Calculated properties

Ta9VO25 in I-4, tetragonal, (120) surface plane, O-terminated, with O, O and O beneath, from the bulk band edges
functional: r²SCAN
ionization energy: 8.09 eV